DFT results

trigonal Bi3Ni4Sb (P-3m1, no. 164), P-3m1-ordered, unlike-pair fraction 50%; PBEsol; DOS near EF (about ±0.4 eV): 0.600 states/eV per atom; relative energy E_rel (reference: P-6m2 ordering): -0.040 meV atom⁻¹
orthorhombic Sn3Ag12Sb (Pmm2, no. 25), [100] axis strained by +1.5%, remaining dimensions unchanged; PBEsol; DOS near EF (about ±0.4 eV): 0.259 states/eV per atom; ΔE vs. the undeformed cell: 1.844 meV atom⁻¹; uniaxial stress (tension positive): 2.082 GPa
hexagonal Ru2Ta4C3N3 (P-62m, no. 189); WC (remark: doubtful); DOS near EF (about ±0.4 eV): 0.548 states/eV per atom
monoclinic ordered Zr0.5Ti0.5Nb2Si6 (P2, no. 3); RPBE; DOS near EF (about ±0.4 eV): 0.276 states/eV per atom